Computed values

Compound; Symmetry; Method; ΔEf [eV per atom]
orthorhombic CaPtP; Pmc21; DFT-r2SCAN; -1.29